bulk tetragonal (P42/nmc) Hf0.5Zr0.5O2, ordered alloy, clamped to the polar phase's lattice in its (100) plane, pseudocubic indices, fourfold axis in the plane along the polar phase's long axis by r²SCAN+rVV10 (remark: not checked against measurements) → edge a of its 12-atom cell 5.245 Å, edge b of its 12-atom cell 5.035 Å, edge c of its 12-atom cell 5.057 Å
bulk tetragonal (P42/nmc) HfO2, clamped to the polar phase's lattice in its (100) plane, pseudocubic indices, fourfold axis in the plane along the polar phase's long axis by r²SCAN+rVV10 (remark: not checked against measurements) → edge a of its 12-atom cell 5.221 Å, edge b of its 12-atom cell 5.012 Å, edge c of its 12-atom cell 5.038 Å